Computed values

Task: estimate the r2SCAN+rVV10 result for BiPtTe [P3m1, no. 156].
Answer: interband imaginary permittivity ε″ at 0.5 eV 37, interband imaginary permittivity ε″ at 0.75 eV 25, interband imaginary permittivity ε″ at 1 eV 24, interband imaginary permittivity ε″ at 1.25 eV 21, interband imaginary permittivity ε″ at 1.5 eV 25 and interband imaginary permittivity ε″ at 2 eV 24

Q: What does DFT-r2SCAN give for TaCrSi [P-62m]?
A: The interband imaginary permittivity ε″ at 0.5 eV is 37, the interband imaginary permittivity ε″ at 0.75 eV is 30, the interband imaginary permittivity ε″ at 1 eV is 23, the interband imaginary permittivity ε″ at 1.25 eV is 32, the interband imaginary permittivity ε″ at 1.5 eV is 43 and the interband imaginary permittivity ε″ at 2 eV is 29.

Task: estimate the DFT-r2SCAN result for MgHfZn2 [P4/mmm].
Answer: interband imaginary permittivity ε″ at 3 eV 19 and interband imaginary permittivity ε″ at 5 eV 5.9

Task: estimate the DFT-r2SCAN result for Ni$_2$ZnP$_2$ [C2/m, no. 12].
Answer: interband imaginary permittivity ε″ at 0.5 eV 23, interband imaginary permittivity ε″ at 0.75 eV 17, interband imaginary permittivity ε″ at 1 eV 17, interband imaginary permittivity ε″ at 1.25 eV 14, interband imaginary permittivity ε″ at 1.5 eV 16 and interband imaginary permittivity ε″ at 2 eV 19

Q: What does DFT-r2SCAN give for Ti$_2$Cu$_4$GaAl [P4/mmm, no. 123]?
A: The interband imaginary permittivity ε″ at 3 eV is 10 and the interband imaginary permittivity ε″ at 5 eV is 13.

Q: What does DFT-r2SCAN give for Ba$_2$Pd$_4$In$_3$Bi [P$\bar{4}$m2, no. 115]?
A: The interband imaginary permittivity ε″ at 0.5 eV is 71, the interband imaginary permittivity ε″ at 0.75 eV is 42, the interband imaginary permittivity ε″ at 1 eV is 36, the interband imaginary permittivity ε″ at 1.25 eV is 39, the interband imaginary permittivity ε″ at 1.5 eV is 26 and the interband imaginary permittivity ε″ at 2 eV is 8.5.

Q: What does DFT-r2SCAN give for LaPd$_5$P$_2$ [Immm, no. 71]?
A: The interband imaginary permittivity ε″ at 3 eV is 10 and the interband imaginary permittivity ε″ at 5 eV is 6.4.

Task: estimate the DFT-r2SCAN result for YRe4Si2 [P42/mnm].
Answer: interband imaginary permittivity ε″ at 3 eV 25 and interband imaginary permittivity ε″ at 5 eV 10

Task: estimate the DFT-r2SCAN result for BaAg$_9$In$_2$ [R$\bar{3}$m, no. 166].
Answer: interband imaginary permittivity ε″ at 0.5 eV 134, interband imaginary permittivity ε″ at 0.75 eV 80, interband imaginary permittivity ε″ at 1 eV 46, interband imaginary permittivity ε″ at 1.25 eV 31, interband imaginary permittivity ε″ at 1.5 eV 20 and interband imaginary permittivity ε″ at 2 eV 9.4

Q: What does DFT-r2SCAN give for Zr5RhSb3 [P63/mcm]?
A: The interband imaginary permittivity ε″ at 3 eV is 16 and the interband imaginary permittivity ε″ at 5 eV is 12.

Q: What does DFT-r2SCAN give for Sc$_2$Au$_8$Zn [Immm, no. 71]?
A: The interband imaginary permittivity ε″ at 0.5 eV is 65, the interband imaginary permittivity ε″ at 0.75 eV is 43, the interband imaginary permittivity ε″ at 1 eV is 35, the interband imaginary permittivity ε″ at 1.25 eV is 33, the interband imaginary permittivity ε″ at 1.5 eV is 26 and the interband imaginary permittivity ε″ at 2 eV is 15.

Task: estimate the DFT-r2SCAN result for Ca3NiAl3Ge2 [P-62m].
Answer: interband imaginary permittivity ε″ at 3 eV 15 and interband imaginary permittivity ε″ at 5 eV 5.7

Task: estimate the DFT-r2SCAN result for Sr$_2$Cu$_3$AgP$_4$ [P$\bar{4}$m2, no. 115].
Answer: interband imaginary permittivity ε″ at 0.5 eV 44, interband imaginary permittivity ε″ at 0.75 eV 21, interband imaginary permittivity ε″ at 1 eV 17, interband imaginary permittivity ε″ at 1.25 eV 7.7, interband imaginary permittivity ε″ at 1.5 eV 5.5 and interband imaginary permittivity ε″ at 2 eV 4.1

Q: What does DFT-r2SCAN give for Ti4GaGeN2 [P-6m2]?
A: The interband imaginary permittivity ε″ at 0.5 eV is 78, the interband imaginary permittivity ε″ at 0.75 eV is 43, the interband imaginary permittivity ε″ at 1 eV is 35, the interband imaginary permittivity ε″ at 1.25 eV is 25, the interband imaginary permittivity ε″ at 1.5 eV is 21 and the interband imaginary permittivity ε″ at 2 eV is 21.

Task: estimate the DFT-r2SCAN result for PaCoAu [Cmcm, no. 63].
Answer: interband imaginary permittivity ε″ at 0.5 eV 46, interband imaginary permittivity ε″ at 0.75 eV 37, interband imaginary permittivity ε″ at 1 eV 40, interband imaginary permittivity ε″ at 1.25 eV 26, interband imaginary permittivity ε″ at 1.5 eV 24 and interband imaginary permittivity ε″ at 2 eV 23

Task: estimate the DFT-r2SCAN result for La$_6$ZnAl$_5$ [Cmmm, no. 65].
Answer: interband imaginary permittivity ε″ at 3 eV 9.9 and interband imaginary permittivity ε″ at 5 eV 4.6

Task: estimate the DFT-r2SCAN result for Rh4Pt [Immm].
Answer: interband imaginary permittivity ε″ at 3 eV 15 and interband imaginary permittivity ε″ at 5 eV 3.9

Task: estimate the DFT-r2SCAN result for NiRhPt$_6$ [P4/mmm, no. 123].
Answer: interband imaginary permittivity ε″ at 3 eV 11 and interband imaginary permittivity ε″ at 5 eV 4.6

Task: estimate the DFT-r2SCAN result for Mo$_4$Rh$_3$Ir$_2$ [C2/m, no. 12].
Answer: interband imaginary permittivity ε″ at 0.5 eV 144, interband imaginary permittivity ε″ at 0.75 eV 99, interband imaginary permittivity ε″ at 1 eV 73, interband imaginary permittivity ε″ at 1.25 eV 58, interband imaginary permittivity ε″ at 1.5 eV 51 and interband imaginary permittivity ε″ at 2 eV 42

Task: estimate the DFT-r2SCAN result for Ti$_2$Ni$_2$SnSb [I$\bar{4}$2d, no. 122].
Answer: interband imaginary permittivity ε″ at 3 eV 15 and interband imaginary permittivity ε″ at 5 eV 7.6

Q: What does DFT-r2SCAN give for HfTi5C3 [C2/m]?
A: The interband imaginary permittivity ε″ at 3 eV is 12 and the interband imaginary permittivity ε″ at 5 eV is 9.5.

Q: What does DFT-r2SCAN give for MgIn [Cm, no. 8]?
A: The interband imaginary permittivity ε″ at 0.5 eV is 169, the interband imaginary permittivity ε″ at 0.75 eV is 110, the interband imaginary permittivity ε″ at 1 eV is 69, the interband imaginary permittivity ε″ at 1.25 eV is 55, the interband imaginary permittivity ε″ at 1.5 eV is 37 and the interband imaginary permittivity ε″ at 2 eV is 15.

Task: estimate the r2SCAN+rVV10 result for Pu2SbTe [P4/mmm].
Answer: interband imaginary permittivity ε″ at 0.5 eV 20, interband imaginary permittivity ε″ at 0.75 eV 14, interband imaginary permittivity ε″ at 1 eV 14, interband imaginary permittivity ε″ at 1.25 eV 12, interband imaginary permittivity ε″ at 1.5 eV 10 and interband imaginary permittivity ε″ at 2 eV 9.0

Task: estimate the DFT-r2SCAN result for HfNiAuAl [P$\bar{3}$m1, no. 164].
Answer: interband imaginary permittivity ε″ at 3 eV 17 and interband imaginary permittivity ε″ at 5 eV 9.1